Relaxed structures from a DFT study of Mn at the Σ3 (111)[1-10] symmetric tilt grain boundary (coherent twin) in fcc Ir

They can include metastable forms and reference structures, such as a clean host or a free molecule. Learned potentials proposed many of the starting structures, and made any amorphous part.

A bicrystal and its third vector (Ir143Mn, net moment 2.8 μB), relaxed in r2SCAN:
144
Lattice="8.1564 -4.7091 0 8.1564 4.7091 0 0 0 26.6316" pbc="T T T"
Ir 6.118 -3.533 0
Ir 8.837 -3.533 0
Ir 2.041 -1.178 0
Ir 4.758 -1.177 0
Ir 7.478 -1.177 0
Ir 10.197 -1.177 0
Ir 12.916 -1.178 0
Ir 3.4 1.176 0
Ir 6.118 1.176 0
Ir 8.837 1.176 0
Ir 11.556 1.176 0
Ir 7.478 3.531 0
Ir 7.48 -4.317 2.227
Ir 3.401 -1.963 2.23
Ir 6.119 -1.963 2.229
Ir 8.838 -1.965 2.227
Ir 11.557 -1.963 2.229
Ir 2.039 0.392 2.227
Ir 4.76 0.391 2.23
Ir 7.478 0.392 2.23
Ir 10.197 0.392 2.23
Ir 12.916 0.391 2.23
Ir 6.119 2.746 2.23
Ir 8.838 2.746 2.229
Ir 4.759 -2.747 4.436
Ir 7.478 -2.748 4.437
Ir 10.196 -2.748 4.436
Ir 0.681 -0.392 4.436
Ir 3.401 -0.394 4.438
Ir 6.118 -0.394 4.436
Ir 8.837 -0.391 4.438
Ir 11.556 -0.393 4.436
Ir 14.273 -0.394 4.438
Ir 4.758 1.962 4.436
Ir 7.478 1.961 4.436
Ir 10.196 1.961 4.436
Ir 6.119 -3.533 6.657
Ir 8.837 -3.533 6.663
Ir 2.04 -1.177 6.657
Ir 4.761 -1.179 6.665
Ir 7.479 -1.178 6.657
Ir 10.196 -1.178 6.657
Ir 12.914 -1.179 6.665
Ir 3.399 1.176 6.657
Ir 6.119 1.177 6.658
Ir 8.837 1.179 6.665
Ir 11.556 1.177 6.658
Ir 7.478 3.532 6.657
Ir 7.48 -4.317 8.886
Ir 6.113 -1.96 8.873
Ir 8.838 -1.965 8.886
Ir 11.562 -1.959 8.873
Ir 2.039 0.392 8.885
Ir 4.757 0.395 8.884
Ir 7.476 0.388 8.884
Ir 10.199 0.388 8.884
Ir 12.918 0.395 8.884
Ir 6.123 2.746 8.884
Ir 8.837 2.739 8.873
Ir 11.552 2.747 8.884
Ir 4.761 -2.745 11.09
Ir 7.482 -2.75 11.099
Ir 10.192 -2.75 11.099
Ir 0.681 -0.388 11.099
Ir 3.391 -0.388 11.095
Ir 6.117 -0.396 11.09
Ir 8.837 -0.402 11.095
Ir 11.556 -0.396 11.09
Ir 14.282 -0.388 11.095
Ir 4.756 1.964 11.091
Ir 7.481 1.963 11.09
Ir 10.193 1.963 11.091
Ir 6.124 -3.537 13.315
Mn 8.837 -3.532 13.315
Ir 2.041 -1.171 13.316
Ir 4.757 -1.177 13.315
Ir 7.484 -1.181 13.315
Ir 10.19 -1.181 13.315
Ir 12.918 -1.177 13.315
Ir 3.394 1.172 13.316
Ir 6.118 1.177 13.315
Ir 8.837 1.174 13.315
Ir 11.556 1.176 13.315
Ir 7.477 3.538 13.315
Ir 7.483 -2.751 15.532
Ir 10.193 -2.75 15.532
Ir 4.762 -2.746 15.54
Ir 0.681 -0.388 15.532
Ir 3.392 -0.389 15.535
Ir 6.118 -0.396 15.54
Ir 8.838 -0.403 15.536
Ir 11.557 -0.397 15.54
Ir 14.284 -0.389 15.536
Ir 4.757 1.963 15.54
Ir 7.482 1.962 15.54
Ir 10.194 1.962 15.54
Ir 7.479 -4.316 17.745
Ir 8.837 -1.964 17.745
Ir 2.038 0.393 17.745
Ir 4.757 0.395 17.747
Ir 7.476 0.388 17.747
Ir 10.198 0.388 17.747
Ir 12.917 0.395 17.747
Ir 6.122 2.747 17.747
Ir 11.552 2.746 17.747
Ir 6.113 -1.959 17.758
Ir 11.562 -1.96 17.758
Ir 8.837 2.74 17.758
Ir 6.119 -3.533 19.974
Ir 8.837 -3.532 19.968
Ir 2.041 -1.177 19.974
Ir 4.761 -1.179 19.966
Ir 7.479 -1.178 19.974
Ir 10.196 -1.178 19.974
Ir 12.914 -1.179 19.966
Ir 3.399 1.176 19.974
Ir 6.118 1.177 19.973
Ir 8.837 1.179 19.966
Ir 11.556 1.177 19.973
Ir 7.478 3.532 19.974
Ir 4.76 -2.747 22.195
Ir 7.479 -2.748 22.194
Ir 10.196 -2.748 22.194
Ir 0.681 -0.393 22.194
Ir 3.401 -0.394 22.193
Ir 6.118 -0.394 22.195
Ir 8.838 -0.392 22.193
Ir 11.557 -0.394 22.195
Ir 14.274 -0.394 22.193
Ir 4.759 1.962 22.195
Ir 7.479 1.961 22.195
Ir 10.196 1.961 22.195
Ir 7.479 -4.316 24.404
Ir 3.4 -1.963 24.402
Ir 6.118 -1.963 24.403
Ir 8.837 -1.964 24.404
Ir 11.556 -1.963 24.403
Ir 2.039 0.393 24.404
Ir 4.759 0.392 24.402
Ir 7.478 0.392 24.402
Ir 10.196 0.392 24.401
Ir 12.915 0.392 24.402
Ir 6.118 2.746 24.401
Ir 8.837 2.747 24.403

A bicrystal and its third vector (Ir59Mn, net moment 2.9 μB), relaxed in r2SCAN:
60
Lattice="4.0782 2.3546 0.0001 -5.4376 4.7091 0.0001 0.0001 0.0005 26.6248" pbc="T T T"
Ir 0.678 1.177 0
Ir -3.398 3.532 0
Ir -0.681 3.533 0
Ir 2.039 3.532 0
Ir -2.039 5.889 0
Ir -2.038 2.749 2.23
Ir 0.681 2.749 2.23
Ir 3.4 2.749 2.225
Ir -3.397 5.103 2.231
Ir -0.678 5.103 2.23
Ir -0.678 1.963 4.438
Ir 2.04 1.963 4.439
Ir -4.756 4.319 4.438
Ir -2.038 4.318 4.436
Ir 0.681 4.317 4.436
Ir 0.678 1.176 6.669
Ir -3.395 3.531 6.662
Ir -0.68 3.536 6.662
Ir 2.04 3.532 6.656
Ir -2.039 5.888 6.656
Ir -2.048 2.749 8.876
Ir 0.684 2.746 8.886
Ir 3.406 2.751 8.879
Ir -3.398 5.105 8.886
Ir -0.682 5.093 8.876
Ir -0.675 1.961 11.105
Ir 2.045 1.965 11.103
Ir -4.756 4.321 11.105
Ir -2.044 4.322 11.093
Ir 0.683 4.309 11.093
Mn 0.685 1.18 13.313
Ir -3.377 3.522 13.313
Ir 2.036 3.521 13.312
Ir -0.677 3.555 13.313
Ir -2.05 5.891 13.313
Ir -0.675 1.962 15.52
Ir 2.045 1.966 15.522
Ir -4.756 4.322 15.52
Ir -2.043 4.324 15.532
Ir 0.683 4.31 15.532
Ir 0.684 2.747 17.739
Ir -2.047 2.75 17.75
Ir 3.407 2.753 17.746
Ir -3.397 5.107 17.739
Ir -0.682 5.094 17.749
Ir 0.679 1.178 19.956
Ir -3.395 3.532 19.963
Ir -0.678 3.537 19.963
Ir 2.041 3.533 19.97
Ir -2.039 5.889 19.969
Ir -0.677 1.965 22.187
Ir 2.04 1.965 22.186
Ir -4.756 4.32 22.187
Ir -2.038 4.32 22.189
Ir 0.681 4.319 22.19
Ir 0.681 2.75 24.395
Ir 3.399 2.749 24.4
Ir -2.038 2.75 24.395
Ir -3.397 5.104 24.394
Ir -0.678 5.104 24.395

A bicrystal and its third vector (Ir35Mn, net moment 2.3 μB), relaxed in r2SCAN:
{"group": "Amm2", "cell": {"a": 26.607, "b": 8.156, "c": 4.709}, "sites": [["Ir", "2b", 0.5, 0, 0.1668], ["Ir", "4c", 0.0826, 0, 0.4997], ["Ir", "4c", 0.1662, 0, 0.8336], ["Ir", "4c", 0.249, 0, 0.1667], ["Ir", "4c", 0.3332, 0, 0.4995], ["Ir", "4c", 0.4162, 0, 0.8338], ["Ir", "4d", 0, 0.1667, 0.6666], ["Ir", "4e", 0.5, 0.1667, 0.6667], ["Ir", "8f", 0.0826, 0.1665, 0.0001], ["Ir", "8f", 0.1662, 0.1666, 0.3332], ["Ir", "8f", 0.25, 0.1667, 0.6667], ["Ir", "8f", 0.3332, 0.1664, 0.0003], ["Ir", "8f", 0.4162, 0.1665, 0.3332], ["Mn", "2a", 0, 0, 0.1666]]}
